Q: What does HSE06 give for scandium aluminum nitride (ScAlN2) (P3m1, no. 156)?
A: The theoretical bandgap is 4.53 eV.

Q: What does PBE give for tantalum vanadium oxide (Ta3VO10) (P-4, no. 81)?
A: The E_form is -2.74 eV atom⁻¹.

Q: What does LDA give for thortveitite-type In2Si2O7 (ε_biax = -3% in the (100) plane)?
A: The strain energy is 15.89 meV per atom and the mean in-plane stress (negative in compression) is -7.157 GPa.

Task: estimate the r2SCAN result for Ca2Si (Fm-3m).
Answer: volumetric mass density 1.952 g/cm^3, ⟨d_NN⟩ 3.104 Å, length of lattice vector a 7.168 Å and Ca-site bond length averaged over the 4 nearest neighbours 3.104 Å
In the lab, Ca2Si (Pnma) shows a density of 2.12 g/cm³ (X-ray).